Calculated properties

r²SCAN gives rhombohedral intermetallic Sc₂V₃Rh (R-3m, No. 166) a volume of 16.3 Å³/atom.
PET-OMAD-S (machine-learned potential) predicts that tetragonal SrCaF₄ (strontium calcium fluoride) (P4/mmm, No. 123) (-2% biaxial strain in the (001) plane) has a volume of 14.2 Å³/atom.